Calculated properties

We ran optB88-vdW on NbWMo2Se8 [Pmm2] (remark: doubtful: it includes the strain energy of another functional's geometry) and found that its ΔH$_f$ is -0.64 eV/atom. When Hf3ZrSe8 [Amm2] is calculated with DFT-PBEsol, the ΔH$_f$ is -1.05 eV/atom. When Al$_2$BiO$_6$Ru [#146] is calculated with DFT-PBE, the ΔH$_f$ is -1.80 eV/atom. When C$_2$Cd$_3$Te$_2$Zn$_3$ [#35] is calculated with PET-OMAD-S (machine-learned potential), the ΔH$_f$ is 0.45 eV/atom. Experimentally, AlTa3 (phase not stated) has a formation enthalpy of -37.2 kJ/mol (298 K, Knudsen effusion mass spectrometry). We ran DFT-PBE on AlTa$_3$ [#223] (remark: doubtful: it includes the strain energy of another functional's geometry) and found that its ΔH$_f$ is -0.10 eV/atom. When AlAs$_3$Ga$_2$ [#8] is calculated with MACE-MPA-0 (machine-learned potential), the ΔH$_f$ is -0.40 eV/atom. We ran DFT (LDA) on WTiO4 [Cmmm] and found that its ΔH$_f$ is -2.92 eV/atom. When GeHfO$_8$Zr$_2$ [#115] is calculated with DFT (LDA) (remark: doubtful: it includes the strain energy of another functional's geometry), the ΔH$_f$ is -3.24 eV/atom. We ran PET-MAD-S 1.6 (machine-learned potential) on Cs₂CuAsBr₆ [P4/mmm] and found that its ΔH$_f$ is -1.21 eV/atom. When C$_3$Pt$_2$Si$_3$Sn$_2$ [#156] is calculated with DFT (r2SCAN) (remark: doubtful: it includes the strain energy of another functional's geometry), the ΔH$_f$ is 0.06 eV/atom. We ran PBE+D3(BJ) on MoS$_2$Se$_2$V [#187] and found that its ΔH$_f$ is -0.84 eV/atom. When CGe$_4$NbSi$_4$ [#160] is calculated with MS2 (remark: doubtful: it includes the strain energy of another functional's geometry), the ΔH$_f$ is 0.42 eV/atom.